* amorphous InGaZnO4 of low density (4.75 g/cm³), In atom (bonded to 5 O at 2.13 to 2.16 Å), defect-free, quenched sample 5: LAK on r²SCAN geometries (remark: such values missed their lab check, which had only other elements; a learned potential made the glass) ¹¹⁵In quadrupolar coupling constant C_Q 214 MHz